[PBEsol ΔSCF on r2SCAN geometries] cubic yttrium oxide, Si substituting for Y (Si_Y), charge +1, on the Y site with 6 O at 2.25 to 2.33 Å, atom: Y with 6 O at 2.20 to 2.68 Å, 4.0 Å from the defect (remark: such values missed their lab check, which had only other elements): yttrium 3d core-electron binding energy minus its value at the same site in the defect-free lattice = 0.59 eV, ΔEB(Y 3d) relative to the perfect-crystal Y site average = 0.56 eV
[r2SCAN ΔSCF on HSE06 geometries] amorphous SiO2 with an amorphous Y2O3 overlayer, Y atom (bonded to 6 O at 2.14 to 2.45 Å; 3.6 Å into the amorphous Y2O3 from the interface) in a stack (remark: atoms' shifts narrowly missed their lab check; one small model of the interface): ΔEB(Y 3d) referenced to the average line position inside the a-Y2O3 layer = 0.23 eV